We ran rSCAN on a neutral oxygen monovacancy in α-quartz germanium dioxide (27-atom supercell, Ge-rich conditions) (remark: doubtful: it includes the strain energy of another functional's geometry) and found that its defect formation energy is 0.68 eV.